{"formula": "pair of neutral N and Ne atoms in vacuum", "case": "lowest-energy state found, with respect to the isolated atoms", "xc": "scalar-relativistic r2SCAN", "remark": "not checked against measurements", "interaction energy at a separation of 2.2 Å [eV]": 0.241, "interaction energy at a separation of 2.4 Å [eV]": 0.097, "interaction energy at a separation of 2.6 Å [eV]": 0.034}
{"formula": "pair of neutral Fe and Xe atoms in vacuum", "case": "lowest-energy state found, with respect to the isolated atoms", "xc": "scalar-relativistic Hartree-Fock", "remark": "not checked against measurements", "interaction energy at a separation of 2.2 Å [eV]": 3.713, "interaction energy at a separation of 2.4 Å [eV]": 2.325, "interaction energy at a separation of 2.6 Å [eV]": 1.520, "interaction energy at a separation of 2.8 Å [eV]": 1.020, "interaction energy at a separation of 3 Å [eV]": 0.693, "interaction energy at a separation of 3.25 Å [eV]": 0.427}
{"formula": "an isolated pair of neutral Fe and Pt atoms", "case": "lowest electronic state found, relative to the separate atoms", "xc": "scalar-relativistic LDA", "remark": "not checked against measurements", "interaction energy at a separation of 0.3 Å [eV]": 11029.4, "interaction energy at a separation of 0.35 Å [eV]": 7285.0, "interaction energy at a separation of 0.4 Å [eV]": 4929.4, "interaction energy at a separation of 0.45 Å [eV]": 3450.5, "interaction energy at a separation of 0.5 Å [eV]": 2482.2, "interaction energy at a separation of 0.6 Å [eV]": 1334.3}
{"formula": "pair of neutral Fe and Pb atoms in vacuum", "case": "lowest-energy state found, with respect to the isolated atoms", "xc": "scalar-relativistic PBE0", "remark": "not checked against measurements; lacks spin-orbit coupling, which matters here", "interaction energy at a separation of 1.6 Å [eV]": 14.42, "interaction energy at a separation of 1.8 Å [eV]": 5.165, "interaction energy at a separation of 2 Å [eV]": 0.927, "interaction energy at a separation of 2.2 Å [eV]": -0.832, "interaction energy at a separation of 2.4 Å [eV]": -1.466}
{"formula": "pair of neutral V and Ru atoms in vacuum", "case": "lowest-energy state found, with respect to the isolated atoms", "xc": "scalar-relativistic CCSD(T)", "remark": "not checked against measurements", "interaction energy at a separation of 1.3 Å [eV]": 14.83}
{"formula": "pair of neutral Cr and Re atoms in vacuum", "case": "lowest-energy state found, with respect to the isolated atoms", "xc": "scalar-relativistic MP2", "remark": "not checked against measurements; lacks spin-orbit coupling, which matters here; less sure, as one determinant describes the pair poorly; far from CCSD(T), as second order isn't enough", "interaction energy at a separation of 1.6 Å [eV]": -2.764}
{"formula": "pair of neutral Ba and Lu atoms in vacuum", "case": "lowest-energy state found, with respect to the isolated atoms", "xc": "scalar-relativistic LDA", "remark": "not checked against measurements", "interaction energy at a separation of 2.6 Å [eV]": -0.415, "interaction energy at a separation of 2.8 Å [eV]": -0.786}
{"formula": "isolated neutral Ta–Ta atom pair", "case": "lowest-energy state found, with respect to the isolated atoms", "xc": "scalar-relativistic LDA", "remark": "not checked against measurements; lacks spin-orbit coupling, which matters here", "interaction energy at a separation of 1.1 Å [eV]": 147.7, "interaction energy at a separation of 1.2 Å [eV]": 86.88, "interaction energy at a separation of 1.3 Å [eV]": 49.97, "interaction energy at a separation of 1.4 Å [eV]": 27.33, "interaction energy at a separation of 1.5 Å [eV]": 13.56, "interaction energy at a separation of 1.6 Å [eV]": 5.337}
{"formula": "pair of neutral Ba and Au atoms in vacuum", "case": "lowest-energy state found, with respect to the isolated atoms", "xc": "scalar-relativistic MP2", "remark": "not checked against measurements", "interaction energy at a separation of 0.45 Å [eV]": 6450.2, "interaction energy at a separation of 0.5 Å [eV]": 4674.9, "interaction energy at a separation of 0.6 Å [eV]": 2606.5, "interaction energy at a separation of 0.7 Å [eV]": 1504.9, "interaction energy at a separation of 0.8 Å [eV]": 913.0, "interaction energy at a separation of 0.9 Å [eV]": 569.0}
{"formula": "pair of neutral Mo and Ru atoms in vacuum", "case": "lowest-energy state found, with respect to the isolated atoms", "xc": "scalar-relativistic CCSD(T)", "remark": "not checked against measurements; less sure, as one determinant describes the pair poorly", "interaction energy at a separation of 1.1 Å [eV]": 106.5, "interaction energy at a separation of 1.4 Å [eV]": 18.40, "interaction energy at a separation of 1.5 Å [eV]": 8.262, "interaction energy at a separation of 1.6 Å [eV]": 2.352, "interaction energy at a separation of 1.8 Å [eV]": -2.513, "interaction energy at a separation of 2 Å [eV]": -3.218}
{"formula": "pair of neutral Br and Ru atoms in vacuum", "case": "lowest-energy state found, with respect to the isolated atoms", "xc": "scalar-relativistic ωB97M-V", "remark": "not checked against measurements", "interaction energy at a separation of 0.7 Å [eV]": 731.9, "interaction energy at a separation of 0.8 Å [eV]": 454.2, "interaction energy at a separation of 0.9 Å [eV]": 286.4, "interaction energy at a separation of 1 Å [eV]": 179.9, "interaction energy at a separation of 1.1 Å [eV]": 112.4, "interaction energy at a separation of 1.2 Å [eV]": 70.40}
{"formula": "pair of neutral B and N atoms in vacuum", "case": "lowest-energy state found, with respect to the isolated atoms", "xc": "scalar-relativistic r2SCAN", "remark": "not checked against measurements", "interaction energy at a separation of 0.6 Å [eV]": 66.16, "interaction energy at a separation of 0.7 Å [eV]": 35.14, "interaction energy at a separation of 0.8 Å [eV]": 16.42, "interaction energy at a separation of 0.9 Å [eV]": 5.686, "interaction energy at a separation of 1 Å [eV]": -0.230, "interaction energy at a separation of 1.1 Å [eV]": -3.147}